DFT (r2SCAN) gives Hf2C in R-3m a total magnetic moment per atom of 0.0 μB/atom.
hybrid DFT (HSE06) predicts that AgScTe2 in R3m, no. 160 has a total magnetic moment per atom of 0.0 μB/atom.
an optimally tuned hybrid with spin-orbit coupling predicts that CuGaGeSiAsP3 in P1 has a calculated energy gap of 1.3 eV.
r2SCAN+rVV10 predicts that the (103) surface of K3CuO2F2 in Immm, no. 71 has a surface energy per unit area of 0.5 J/m^2.
DFT (r2SCAN) predicts that the (112) surface of LaSeS in P21/c has a surface energy per unit area of 0.6 J/m^2.
Boltzmann equation in r2SCAN+U predicts that CaCo6O12 in C2/m, no. 12 (temperature: 300) has a mean phonon Γ/ω (r2SCAN+U, 300 K) of 0.6 %.
DFT (r2SCAN) gives Li3Ti3Ta2Co5Ge5 in R3m, no. 160 a ΔHf of -0.5 eV per atom.
r2SCAN+U predicts that AlVO4 in C2/m, no. 12 has a static dielectric constant of 20.
r2SCAN's bands fitted to HSE06's (with spin-orbit coupling) predicts that TiAuTl in F-43m (temperature: 600, bands: hse06, carriers: electrons, doping: 19) has a band-gap energy of the bands employed, from HSE06 with spin-orbit coupling (SOC) of 0.54 eV.
HSE06 with independent particles gives LiBiS2 in Pnma, no. 62 an ion-clamped IPA dielectric constant computed on HSE06 bands of 6.92 and an α at 248 nm based on the HSE06 electronic structure of 112.75 per μm.
an independent-particle absorption spectrum (r2SCAN, shifted to G0W0's gap) gives zinc blende Ge0.5Si0.5 (remark: by direct transitions alone, 1.39 eV above the indirect gap) a threshold energy hν for an absorption coefficient of 1 per micron of 2.65 eV.
DFT (r2SCAN) predicts that Na4Sn2P2Cl3 in R-3m, no. 166 has a mass density of 3.28 g/cm^3, a decomposition energy (negative if stable) of 3 meV atom⁻¹, an atomization energy per atom of 3.22 eV per atom and a N(EF) of 0.12 per eV per atom.